Crystal	Symmetry	System	Theory	Remark	Result
Au₂Ta₂C	R3̄m	-	r²SCAN	-	D(E) averaged from about 0.2 eV below to about 0.2 eV above EF 0.413 states/eV per atom; polycrystalline shear modulus in the Voigt-Reuss-Hill approximation 64.81 GPa; polycrystalline Young's modulus (Hill) 175.7 GPa; elastic stiffness constant C11 270.6 GPa; elastic stiffness constant C12 152.5 GPa; elastic stiffness constant C13 167.7 GPa
InRu₂Pa	Fm3̄m	(001) plane strained biaxially by -0.8%	GGA-PBEsol	doubtful: the average over energy may be far from the value at the Fermi level itself, and can even change the other way	D(E) averaged from about 0.2 eV below to about 0.2 eV above EF 0.780 states/eV per atom; avg. Fermi velocity vF 1.722 10⁵ m/s
MoNb	Pm3̄m	-	PBEsol+SOC	-	D(E) averaged from about 0.2 eV below to about 0.2 eV above EF 0.559 states/eV per atom
TcAg₂F₆	P3̄m1	-	GGA-PBEsol	doubtful: the average over energy may be far from the value at the Fermi level itself, and can even change the other way	D(E) averaged from about 0.2 eV below to about 0.2 eV above EF 1.589 states/eV per atom
ScPo	P6₃/mmc	-	rev-vdW-DF2	-	D(E) averaged from about 0.2 eV below to about 0.2 eV above EF 0.998 states/eV per atom
V₂HfN	P4/nmm	-	AM05	-	D(E) averaged from about 0.2 eV below to about 0.2 eV above EF 0.808 states/eV per atom
V₃Zr	P4/nmm	-	r²SCAN	-	D(E) averaged from about 0.2 eV below to about 0.2 eV above EF 1.390 states/eV per atom; polycrystalline shear modulus in the Voigt-Reuss-Hill approximation 20.18 GPa; polycrystalline Young's modulus (Hill) 57.65 GPa; elastic stiffness constant C11 226.7 GPa; elastic stiffness constant C12 83.20 GPa; elastic stiffness constant C13 98.49 GPa
Al₄BN₄As	R3m	under 1 GPa pressure	LDA	-	D(E) averaged from about 0.2 eV below to about 0.2 eV above EF 0.108 states/eV per atom
V₂TaC₂	P6₃/mmc	at the lattice parameters of TaTi₂C₂	GGA-PBEsol	-	D(E) averaged from about 0.2 eV below to about 0.2 eV above EF 0.871 states/eV per atom; spin polarization near the Fermi level -8.12 %; largest atomic spin magnetic moment 0.293 μ_B
SnTi₂N	P6₃/mmc	(0001) plane strained biaxially by -1%	r²SCAN	-	D(E) averaged from about 0.2 eV below to about 0.2 eV above EF 0.721 states/eV per atom; total energy per atom referenced to zero strain 0.024 meV per atom; average in-plane stress (σxx + σyy)/2 (tensile > 0) -0.183 GPa
NbTiGe₂Si₂	C2	-2.4% axial strain in the [010] direction	LDA	-	D(E) averaged from about 0.2 eV below to about 0.2 eV above EF 0.284 states/eV per atom
ZrTi₂Se₅Te	P3m1	(0001) plane strained biaxially by -1.5%	rev-vdW-DF2	-	D(E) averaged from about 0.2 eV below to about 0.2 eV above EF 0.334 states/eV per atom; total energy per atom referenced to zero strain 3.813 meV per atom; average in-plane stress (σxx + σyy)/2 (tensile > 0) -1.822 GPa
GeC	P-4m2	-	HSE	-	D(E) averaged from about 0.2 eV below to about 0.2 eV above EF 0.067 states/eV per atom
Sc₂CoO	R3̄m	-3% axial strain in the [0001] direction	LDA	-	D(E) averaged from about 0.2 eV below to about 0.2 eV above EF 0.680 states/eV per atom; avg. Fermi velocity vF 3.222 10⁵ m/s
Ta₂ZrC₃	I4/mmm	-	LDA	-	D(E) averaged from about 0.2 eV below to about 0.2 eV above EF 0.308 states/eV per atom
Ir₅Cr	P6̄2m	-	vdW-DF3-opt1	-	D(E) averaged from about 0.2 eV below to about 0.2 eV above EF 0.846 states/eV per atom